Calculated properties

LAK with a full core hole on r2SCAN geometries gives an O atom (of a hydroxyl; neighbours Zn at 1.98 Å (which has 4 O), Zn at 2.09 Å (4 O), Zn at 2.13 Å (5 O); H at 1.026 Å; 1.03 Å from the defect) at interstitial H (charge +1; as a hydroxyl; nearest metals Zn at 2.3 Å, Zn at 2.3 Å, Zn at 2.5 Å, Zn at 2.5 Å and In at 2.6 Å) in a-InZnO (In:Zn = 1:3) (remark: such values missed their lab check; a learned potential made the glass) a shift in the O K-edge absorption threshold with respect to the same atom without the defect of 1.75 eV and a centre-of-gravity shift of the O K-edge absorption spectrum with respect to the same atom in the defect-free cell of 1.03 eV. RPBE//rev-vdW-DF2 predicts that BH$_{2}$OH* dissociation into BH$_{2}$* and OH* on Mo(111) (remark: not checked against measurements) has a reaction energy E$_{rxn}$, non-interacting separate adsorbates of -0.52 eV.